DFT results

r²SCAN+rVV10 run on Fm-3m AcH2(110) on Fm-3m NaBr(110) (remark: this method failed a lab check: work of separation) finished: work of separation (WoS) = 0.826 J m⁻²
r²SCAN+rVV10 with HSE06 band edges run on MgCl₂ (0001)/GeS (100) finished: valence band step from GeS to MgCl₂ = -3.89 eV, conduction band step from GeS to MgCl₂ = 1.42 eV
r²SCAN+rVV10 with HSE06 band edges run on P4/nmm LiOH(001) on I4mm BaSrTi2O6(110) [perovskite (100)] finished: valence band step from BaSrTi₂O₆ to LiOH = -1.09 eV, conduction band step from BaSrTi₂O₆ to LiOH = 1.79 eV
r²SCAN+rVV10 with HSE06 band edges run on PtCoO₂ (011̄2) on top of monoclinic ZrO₂ (111̄) (remark: this method failed a lab check: a barrier's change between two metals on one substrate) finished: n-type Schottky barrier = 2.12 eV, p-type Schottky barrier = 3.09 eV
r²SCAN+rVV10 run on Rh (111) with a Pd (111) overlayer finished: work of separation (WoS) = 4.34 J m⁻², minimum distance across the interface d_min = 2.71 angstrom, work function difference (Pd minus Rh) = 0.168 eV
r²SCAN+rVV10 run on V₃B₄ (110) with a ZrN (100) overlayer finished: work of separation (WoS) = 2.61 J m⁻², minimum distance across the interface d_min = 1.60 angstrom, work function difference (ZrN minus V₃B₄) = -2.70 eV
r²SCAN+rVV10 run on PbCl₂ (100) with a Pt (100) overlayer (remark: this method failed a lab check: work of separation) finished: work of separation (WoS) = 1.04 J m⁻²
r2SCAN run on Y3NiAl3Si2 [P-62m] finished: total magnetic moment per atom = 0.00 Bohr magnetons per atom
r²SCAN+rVV10 with HSE06 band edges run on trigonal SiO₂ (101̄0)/MgB₇ (011) finished: valence band step from MgB₇ to SiO₂ = -3.40 eV, conduction band step from MgB₇ to SiO₂ = 2.31 eV
HSE06 with r²SCAN's spin-orbit shift run on 1L-MoSTe/1L-WSe₂ finished: computed band gap of WSe₂ = 1.72 eV, computed band gap of MoSTe = 1.49 eV
r2SCAN run on cubic Sc₃MgO [#221] finished: D_calc = 3.24 g/cc, decomposition energy ΔE_d (compound minus competing phases) = -21 meV atom⁻¹, cohesive energy (E_coh) = 4.65 eV/atom, density of states at the Fermi level = 0.52 per eV per atom
r²SCAN+rVV10 run on Tl (0001) deposited on Ca-terminated CaZrO₃ (010) (orthorhombic perovskite structure) finished: interfacial spacing d = 2.77 angstrom
HSE06+SOC run on In0.3125Ga0.6875As0.75Sb0.25/GaAs0.6875Sb0.3125 on InP(001) finished: conduction band step from In₀.₃₁₂₅Ga₀.₆₈₇₅As₀.₇₅Sb₀.₂₅ to GaAs₀.₆₈₇₅Sb₀.₃₁₂₅ = 0.189 eV, valence band step from GaAs₀.₆₈₇₅Sb₀.₃₁₂₅ to In₀.₃₁₂₅Ga₀.₆₈₇₅As₀.₇₅Sb₀.₂₅ = -0.0563 eV, computed band gap of In₀.₃₁₂₅Ga₀.₆₈₇₅As₀.₇₅Sb₀.₂₅ = 0.495 eV, computed band gap of GaAs₀.₆₈₇₅Sb₀.₃₁₂₅ = 0.628 eV
r²SCAN+rVV10 run on PbZrO₃ (001) with a Cu (100) overlayer (remark: this method failed a lab check: work of separation) finished: work of separation (WoS) = 1.32 J m⁻²
r²SCAN+rVV10 with HSE06 band edges run on NaCl (100)/IrP₃ (100) finished: valence band step from IrP₃ to NaCl = -2.71 eV, conduction band step from IrP₃ to NaCl = 3.28 eV
r2SCAN run on GaP (110)–Mo interface finished: interface energy per unit area = 1.17 J m⁻²